PET-OMat-S (machine-learned potential) run on CaNi3SiGe3O12 (R-3) finished: GH = 114.2 GPa, aggregate Young's modulus Y (VRH) = 288.2 GPa, C11 = 352.4 GPa, C12 = 132.7 GPa, C13 = 118.6 GPa, C33 = 372.3 GPa
HSE06 run on AuCdF5 (P-1) (remark: doubtful) finished: reciprocal of the direction-averaged inverse hole effective mass = 2.045 m_e
BLYP run on SnZnBr6 (R-3) finished: C13 = 14.45 GPa, C33 = 42.16 GPa, C44 = 11.84 GPa, Hill-averaged Poisson ratio = 0.270, longitudinal acoustic velocity (polycrystalline average) = 2.628 km s⁻¹, transverse wave speed cT in a polycrystalline solid = 1.476 km s⁻¹
HSE06 run on MoSrS4 (I4_1/amd), biaxially strained by +3% in the (001) plane finished: theoretical E_gap = 1.95 eV
PBEsol+DMFT run on InPd6Mn (I4mm) finished: theoretical E_gap = 0.00 eV
TM run on AuTl2K3O2Te (P-4m2) finished: theoretical E_gap = 0.61 eV
PBEsol run on Ni9BiSb2O3 (P-3m1) finished: theoretical E_gap = 0.00 eV
r2SCAN run on Bi4Cd5Sr (P-3m1), [11-20] axis strained uniaxially by -0.5% finished: mean density of states in a window of roughly ±0.2 eV centred on EF = 0.230 states/eV per atom, strain energy per atom = 0.093 meV per atom, uniaxial normal stress (compression negative) = -0.151 GPa